At the PBE+D3(BJ) level, Hf2 Se4 Te2 Zr1 (C2/m, monoclinic) shows a volume of 26.0 Å³/atom.